r2SCAN gives Sc at the Ti position (Sc(Ti)) in Ti2AlC MAX phase (on 1 of 16 sublattice sites) a density of states within about 0.4 eV of the Fermi level of 0.383 states/eV per atom.
HSE06 gives the neutral In self-interstitial (In(i)) in Ca2AgIn8 (P4/mmm) (periodic cell with 44 atoms) a density of states within about 0.4 eV of the Fermi level of 0.348 states/eV per atom.
PBEsol gives a neutral Si-on-Au antisite in V4AuSiC2 (P-6m2) (32-atom cell) a density of states within about 0.4 eV of the Fermi level of 0.713 states/eV per atom.
HISS gives Zn substituting for In in Au3Ag7In2 (P2/m) (1 in 4) a density of states within about 0.4 eV of the Fermi level of 0.224 states/eV per atom.
HSE06 gives CuAg3In4Te8 (R3m) a density of states within about 0.4 eV of the Fermi level of 0.073 states/eV per atom.
HSE06 predicts that Al at the Zn position (Al(Zn)) (site 1 of 3) in RhPd4Zn5 (P4/mmm) (on 1 of 20 sublattice sites) has a density of states within about 0.4 eV of the Fermi level of 0.213 states/eV per atom.
vdW-DF3-opt2 predicts that SnAg2InBi (P3m1) has a density of states within about 0.4 eV of the Fermi level of 0.393 states/eV per atom.
LDA predicts that Bi at the Sb position (Bi(Sb)) in Mn2Pd4SnSb (R-3m) (on 1 of 4 sublattice sites) has a density of states within about 0.4 eV of the Fermi level of 0.490 states/eV per atom, a spin polarisation near the Fermi level of -16.30 %, a net spin moment of the cell of 34.04 μB and a largest spin moment on one atom of 4.103 μB.